{"compound": "monoclinic Pd5Pt5Zn2", "space_group": "C2/m", "method": "DFT (r2SCAN)", "NN Pd–Pt separation [angstrom]": 2.71, "NN Pd–Zn separation [angstrom]": 2.72, "shortest Pt–Pt distance [angstrom]": 2.72, "NN Pt–Zn separation [angstrom]": 2.72}
{"compound": "hexagonal EuGaSn", "space_group": "P63/mmc", "method": "DFT (r2SCAN)", "NN Ga–Sn separation [angstrom]": 2.74, "NN Eu–Ga separation [angstrom]": 3.06, "NN Eu–Sn separation [angstrom]": 3.35}
{"compound": "monoclinic KIn2F8", "space_group": "C2/m", "method": "DFT (r2SCAN)", "shortest F–F distance [angstrom]": 1.93, "NN In–F separation [angstrom]": 2.09, "NN K–F separation [angstrom]": 2.79}
{"compound": "Ra4YbMn3O12", "space_group": "R-3m", "method": "r2SCAN+U", "NN Mn–O separation [angstrom]": 1.87, "NN Yb–O separation [angstrom]": 2.18, "NN Ra–O separation [angstrom]": 2.90}